Computed values

Within r²SCAN, TaS5 [P2_1/m, No. 11] is found to have a calculated density of 4.21 g/cc, a decomposition energy ΔE_d (compound minus competing phases) of 100 meV/atom, a cohesive energy E_c of 4.32 eV atom⁻¹ and a DOS(E_F) of 0.27 per eV per atom.
Ag16BiGa7B8S32 [I-4] was studied in HSE, where its enthalpy of formation equals -0.44 eV atom⁻¹.
LaYO4 [C2/m, No. 12] was studied in r²SCAN, where its calculated density equals 5.43 g/cc and its cohesive energy E_c equals 6.34 eV atom⁻¹.
The (10-17) surface of Hf2Nb2C3 [R-3m] was studied in GGA-PBEsol, where its E_vac − E_F equals 4.05 eV.
Within r2SCAN+rVV10, Hf4ZnIn10Al [P4mm] is found to have a calculated density of 9.77 g/cc, a decomposition energy ΔE_d (compound minus competing phases) of 60 meV/atom, a cohesive energy E_c of 3.86 eV atom⁻¹ and a DOS(E_F) of 0.24 per eV per atom.
Within the study of adsorption in HSE06+D4 (starting from r2SCAN's structures), the (0001) surface of MgZrO3 [R-3] (slab: large) is found to have a ΔE_F* (HSE06+D4) of 1.94 eV.
Within r²SCAN, PdZrSi [Pnma, No. 62] is found to have a modulus of rigidity of 98 GPa and a Young modulus of 247 GPa.
Mn3Co4Ga [I4/mmm] was studied in r²SCAN, where its mean atomic volume equals 11.7 Å³/atom.